First-principles data

| Formula | Space group | Case | Method | Remark | Result |
|---|---|---|---|---|---|
| (100) surface of β-ZrF<sub>4</sub> | - | reaction Zr* + F* + CH4(g) → Zr(CH3)* + HF(g) at a top Zr atom (originally bonded to 6 F), simulation cell with a 1.54 nm² cross-section parallel to the surface | r²SCAN+rVV10 | not checked against measurements | ΔE of ligand uptake 2.42 eV |
| HfO<sub>2</sub>(-111) (monoclinic, fluorinated, F coverage 18.3 nm⁻²) | - | intact adsorbed acetylacetone (enol), at a coverage of 0.76/nm² | r²SCAN on r²SCAN+rVV10 geometries | the surface is metastable, as it has a lower form; a bond of the surface opens | adsorbate-induced VL shift vs. the surface before adsorption -2.15 eV |
| initially bare wurtzite ZnO(10-10), after replacing 8.9 O per nm² by 2 F each | - | 1.34 nm² cell | r²SCAN+rVV10 | from a provisional projection | avg. ICOHP (Zn–O back bonds, intact), before modification, surface Zn binding 1 added F -2.14 eV; ⟨ICOHP⟩ of intact Zn–O backbonds, after modification, surface Zn with 1 added F -2.14 eV |
| clean p(2×2) Ge(100) with tilted (buckled) surface dimers and adsorbed SiI<sub>4</sub> | - | 0.78 intact molecules per nm² | r²SCAN+rVV10 | this method missed its lab check; partly dissociated, with a bond stretched by over 18%; at best metastable, as a reacted form is lower in r2SCAN+rVV10 | adsorption energy E<sub>ads</sub> (negative = exothermic) -1.75 eV |
| a 5-atom Al cluster on monolayer 1T-PtSe2 | - | lowest heaped or upright form | r²SCAN+rVV10 | - | shortest Al-Al internuclear distance in the cluster 2.62 Å; nearest-neighbour distance to surface Se 2.46 Å; total Bader charge of the cluster 4.13 e; cluster net spin magnetic moment from Hirshfeld analysis 0.0 μ_B; adhesion energy relative to the free cluster frozen in its supported geometry (positive = bound) 4.88 eV |
| gas-phase reaction Al(iPr-amd)Cl2 → Al(CH3)Cl2 + CH3CH(CH3)NCNCH(CH3)CH3 | - | iPr-amd: N,N'-diisopropylacetamidinate | transition-state theory on CCSD(T)//PBE0-D3(BJ) with Lindemann falloff | the same calculation in ωB97M-V missed its lab check on main-group rates; the saddle lies below the separated products; a bond opens before this saddle, over an unknown barrier | log10 of the upper limit to the rate constant in s⁻¹ at 300 °C in 100 Pa of N<sub>2</sub> -9.8 |
| the reaction C2H4* → CH2CH* + H* on Mo(110) precovered with 8.0 O per nm² | - | 1.12 nm² cell | r²SCAN+rVV10//rev-vdW-DF2 | not checked against measurements; the layer rearranges into a higher form than its reference, and a lower one may exist | reaction energy at infinite separation of the adsorbed species 0.09 eV |
| zinc-blende AlP | F-43m | In on Al's site, with the pure elements as reservoirs | HSE | not checked against measurements | midgap formation energy 0.92 eV; lowest-formation-energy charge state at midgap 0.00 e; formation energy at the VBM for charge state 0 0.92 eV |